Al3Ga2InN6 in P3m1, No. 156 by GGA-PBEsol → electron effective mass m* 0.25 mₑ
anti-K2NiF4-type Ca4As2O by GGA-PBE → electron effective mass m* 0.27 mₑ
Zn4Sn2SiGeN8 in P1, -3% biaxial strain in the (001) plane, other dimensions held by r²SCAN → electron effective mass m* 0.19 mₑ
Zn3Mg2O5 in Imm2, No. 44, -1.5% biaxial strain in the (001) plane by GGA-PBEsol → electron effective mass m* 0.24 mₑ
WMoO6 in Imma by r²SCAN (remark: doubtful) → electron effective mass m* 0.26 mₑ
SnHfZn2N4 in Pc, No. 7, +1.5% uniaxial strain along [010], other dimensions held by GGA-PBE → electron effective mass m* 0.20 mₑ
CdPbO2, sheet, -1% biaxial strain in its plane by GGA-PBEsol → electron effective mass m* 0.72 mₑ
GaSc4N5 in Immm, No. 71, on the lattice of Sc4InN5 by r²SCAN → electron effective mass m* 0.35 mₑ
WMoS3Se in P3m1 by r2SCAN+D3(BJ) → electron effective mass m* 0.58 mₑ
marcasite-type ruthenium diarsenide by r²SCAN → electron effective mass m* 0.77 mₑ
AlIn3N4 in Cm, No. 8, -1.5% biaxial strain in the (001) plane by r²SCAN → electron effective mass m* 0.11 mₑ
ZrHfSe4, freestanding sheet, +1.5% uniaxial strain along a shortest lattice vector by GGA-PBEsol (remark: doubtful) → electron effective mass m* 0.29 mₑ
Ga2ScYO6 in R3, No. 146, on the lattice of YScAl2O6 by mBJ → electron effective mass m* 0.66 mₑ
Ga2AlAs3 in I-4m2, No. 119 by GGA-PBEsol → electron effective mass m* 0.05 mₑ
Al4Ga4Sb3As5 in Pm, No. 6 by RPBE (remark: doubtful: the gap is so narrow that the bands may be inverted) → electron effective mass m* 0.08 mₑ
ZnGeO3 in C2/c, +2.4% uniaxial strain along [001] by PBE+D3(BJ) → electron effective mass m* 0.29 mₑ
Ba2ZrTiO6 in I4/mmm, on the lattice of Ba2ZrPbO6 by r²SCAN (remark: doubtful) → electron effective mass m* 0.76 mₑ
Ga3InSe3S in P3m1, No. 156 by r2SCAN+rVV10 → electron effective mass m* 0.15 mₑ
MgKCsTe2 in P-4m2, No. 115 by GGA-PBEsol → electron effective mass m* 0.25 mₑ
In3AlGa2Se6, sheet, +1.2% biaxial strain in its plane by GLLB-SC → electron effective mass m* 0.21 mₑ
chalcopyrite magnesium silicon arsenide in I-42d, No. 122 by mBJ → electron effective mass m* 0.38 mₑ
AlGa5P6 in Cm, No. 8, -3% uniaxial strain along [010], other dimensions held by GGA-PBE (remark: doubtful) → electron effective mass m* 0.35 mₑ
In2SeS in P-6m2, No. 187 by PBE+D3(BJ) → electron effective mass m* 0.10 mₑ
InBN2 in R-3m by GGA-PBEsol → electron effective mass m* 1.09 mₑ
NbLi6AsO8 in P2, No. 3 by GGA-PBEsol → electron effective mass m* 1.39 mₑ
HgCd3S4 in P3m1, No. 156, +2% uniaxial strain along [11-20] by r²SCAN → electron effective mass m* 0.11 mₑ
TaScSr2O6 in C2/m, No. 12 by GGA-PBE → electron effective mass m* 0.68 mₑ
CsLaNb2O7 in P4/mmm, +1% uniaxial strain along [100] by r²SCAN → electron effective mass m* 0.55 mₑ
HgCdTe2 in P3m1, No. 156 by r²SCAN → electron effective mass m* 0.03 mₑ
ferroelectric LiNbO3 in R3c by AM05 (remark: doubtful) → electron effective mass m* 1.07 mₑ
IrFeSr3O6 in R-3c, No. 167 by GGA-PBE (remark: doubtful: the gap is so narrow that the bands may be inverted) → electron effective mass m* 0.52 mₑ
SnAgNaZnSe4 in C2, No. 5, at 2 GPa by r²SCAN (remark: doubtful) → electron effective mass m* 0.23 mₑ